DFT results

compound & space group & case & theory & remark & result \\
\hline
monoclinic LaSc$_{5}$Al$_{2}$O$_{12}$ & Cm & at the lattice parameters of LaY$_{5}$Al$_{2}$O$_{12}$ & PBEsol & doubtful & conduction-band effective mass 7.77 m0 \\
InCo & Pm-3m & - & LDA & - & magnetization M 0.10 Bohr magnetons per atom \\